DFT results

formula  symmetry  case  functional  remark  result
Si40C44H60 model of a-SiC:H at 42 at% H  -  reaction Si-CH3 + CH3OH → Si-OCH3 + CH4 of one molecule with one Si-CH3 bond, at one typical 1.88 Å bond of the attacked SiC4 unit, leaving-group C attached to 3 H and 1 Si, its other bonds at 106°, 108° and 120° to this one  PBE0-D3(BJ) on r²SCAN+rVV10 geometries  the glass is a bond-switching model  calculated zone-centre energy gap of the cell prior to the molecule's arrival 4.47 eV; calculated band gap E_g of the simulation cell (Γ point, pre-reactive complex) 4.46 eV; calculated transition-state band gap at Γ 4.44 eV; calculated band gap E_g of the simulation cell (Γ point, product) 4.46 eV
α-cristobalite SiO2(101) slab with 4.9 single Si–OH groups per square nanometer of surface  -  reaction O-SiH3* + MeNH2 → O-SiH2(NHMe)* + H2 (co-reactant's ligand exchange; following O-H* + SiH3(NiPr2) → O-SiH3* + HNiPr2; the grafted Si is bonded to one O of the surface), cell area 1.63 nm²  RPBE//r²SCAN+rVV10  not checked against measurements  reactant E_ad (negative for exothermic adsorption) -0.35 eV; energy of the separated products relative to the separated reactants -0.55 eV; net energy change from isolated reactants to isolated products at the most favorable site examined -0.57 eV; ΔE (separated reactants → adsorbed products, before desorption) -0.56 eV; E_des of the gas-phase product 0.01 eV
GeTe  R3m, #160  polar rhombohedral phase, uniaxial tensile stress along [10-1-1], lateral stresses relaxed  r2SCAN meta-GGA  -  lateral strain normal to both the tensile axis and [-12-10] at 1% elongation -0.2 %; lateral strain normal to both the tensile axis and [-12-10] at 2.5% elongation -0.5 %; lateral strain normal to both the tensile axis and [-12-10] at 5% elongation -0.8 %; lateral strain normal to both the tensile axis and [-12-10] at 5.6% elongation -0.8 %; lateral strain normal to both the tensile axis and [-12-10] at 6.2% elongation -0.9 %; lateral strain normal to both the tensile axis and [-12-10] at 6.9% elongation -0.9 %
monoclinic ZrO2  -  Pb_Zr, spin state with total moment 0 μB for defect charge 0 and 1 μB for defect charge -1  r2SCAN meta-GGA  one charge is never the lowest (negative U); this method missed its lab check  acceptor ionization energy (0/-1) 2.48 eV; (0/-1) CTL below the CBM 1.67 eV
oxygen-vacancy–nitrogen complex near the interface of an amorphous Al2O3 film on amorphous InGaZnO4  -  d_int = 1.5 Å (in a-InGaZnO4, from interface #1)  HISS  one site in one model; the defect moves or rebonds away from this site; the same calculation in HSE06 missed its lab check  E_t − E_v (+4/+1), a-InGaZnO4 2.44 eV
Cl penetration into NiAl(110) (Al/Ni termination)  -  1.4 Cl/nm², surface → subsurface (2.15–4.3 Å), most stable sites  rev-vdW-DF2 + harmonic transition-state theory  not checked against measurements; the saddle leads to a state with a displaced host atom  log10 k (k in s⁻¹) at 200 °C -59.0; log10 k (k in s⁻¹) at 300 °C -46.6; log10 k (k in s⁻¹) at 400 °C -37.9
GaN(0001) covered with ¾ F per top-layer Ga  -  recoil ejection of F from the surface, F recoil perpendicular to and away from the surface, site 0.50 Å below the outermost atom, 2 F–Ga surface bonds, cell area 1.05 nm², 0 K  r2SCAN meta-GGA  -  mean d_F-Ga to the surface prior to the kick 2.08 angstrom; Bader charge on the kicked F atom before the kick -0.76 e; average Bader charge on the bonded Ga neighbours prior to recoil 1.74 e
amorphous Ga2O3  -  Ga atom (neighbours O at 1.90, 1.91, 1.97 and 2.05 Å; H at 1.57 Å; nearest metal Ga at 3.04 Å; 1.57 Å from the defect) at interstitial H (charge -1; as H on metal; nearest metals Ga at 1.6 Å, Ga at 2.5 Å, Ga at 3.0 Å, Ga at 3.2 Å and Ga at 3.3 Å)  HSE06 on r²SCAN geometries  such values missed their lab check; a learned potential made the glass; usually not the lowest form at this charge; includes a lasting rearrangement of the glass  nuclear quadrupole coupling constant C_Q of ⁷¹Ga -21.5 MHz; EFG asymmetry parameter η 0.18
pristine wurtzite ZnO(10-10)  -  F atom (in FN; bonded to N) of reacted NF3 (split into FN (on O) and 2 × F (on Zn)), θ = 0.75 nm⁻²  HSE06 ΔSCF on r²SCAN+rVV10 geometries  not checked against measurements; other products may be lower; less sure, as electrons probably drifted into a level that the hole pulls down  F 1s binding energy shift relative to F bonded to N in gas-phase NF3 -3.88 eV
bilayer of GaSe-type GaInS2 (S-Ga-In-S from the bottom) on GaSe in AbbA CaaC stacking  -  stacking written from the bottom layer up, anion sites capitalized, lattice mismatch fully accommodated by strain  rev-vdW-DF2 with spin-orbit coupling  not checked against measurements  valence-band maximum (VBM) energy referenced to the upper vacuum level, at a fraction 0.14 of the path from Γ to K -6.150 eV; fraction of the VBM probability density in layer 1 from the bottom 70 %; fraction of the VBM probability density in layer 2 from the bottom 30 %; energy of the conduction band bottom at the zone centre with the top-side vacuum level set to zero -4.942 eV; wavefunction weight on layer 1 from the bottom at the conduction band edge E_c 16 %; wavefunction weight on layer 2 from the bottom at the conduction band edge E_c 84 %
ZrSe2 monolayer on a polar CuBiP2Se6 monolayer  -  cells: √3×√3 on 1×1, rotation: 30°, strained to fit: polar layer, its dipole: toward ZrSe2, its contact side: with Cu  rev-vdW-DF2  not checked against measurements; sensitive to the choice of valence shells  binding energy per area between adjacent layers 19.51 meV/Å^2; vertical distance between the nearest atomic planes of adjacent layers 3.060 angstrom
amorphous Ga-Zn mixed oxide with a molar Ga-to-Zn ratio of 5:1  -  Ga atom (bonded to 4 O; to 5 O without the defect; 1.96 Å from the defect) at an O vacancy holding one H (charge +1; as H on metal; the missing O was bonded to 3 Ga; nearest metals Ga at 1.6 Å, Ga at 2.0 Å, Ga at 3.0 Å, Ga at 3.1 Å and Zn at 3.3 Å)  HSE06 on r²SCAN geometries  such values missed their lab check; a learned potential made the glass; includes a lasting rearrangement of the glass  nuclear quadrupole coupling constant C_Q of ⁷¹Ga 13.2 MHz
zircon-type HfSiO4  -  nearest-neighbor La_Hf–La_Hf pair, charge 0, spin 1, about C1 symmetry, nucleus: Hf with 8 O at 2.03 to 2.30 Å, 2.09 Å from the atom with the most spin  DD-PBE0 on HSE06 geometries  the defect's images may have set the spin's place  atomic spin population (Voronoi partitioning) -0.013 electrons
dication [Mn(C2H5NO2)(OH)(H2O)4]²⁺ in water  -  octahedral, quintet, ligand bound by 1 carboxyl O, protonated at amine N; ligand, in any protonation state: glycinate  ωB97M-V/SMD//B3LYP-D4 with 12 explicit outer waters  -  total charge on the outer waters from IAO population analysis 0.54 e
(Be, Ti) co-doped layered hexagonal AlN with 12.5% Be and 12.5% Ti on the cation sites, layers held flat  -  cell and ions relaxed to zero stress, single Al36Be6Ti6N48 SQS cell  r2SCAN meta-GGA  the same calculation in HSE06 missed its lab check  calculated band gap (counting any defect levels) 1.18 eV
a free-standing (011) film of 3 cation layers cut from antipolar orthorhombic (Pbca) Hf0.5Zr0.5O2  -  indexed on a 10.0 × 5.2 × 5.1 Å cell, Hf and Zr in alternate planes, bare  PBEsol on r²SCAN+rVV10 geometries  not checked against measurements; the film left that phase as it relaxed, and what it became depends on the search  magnitude of the vacuum-level offset between the two faces 0.02 eV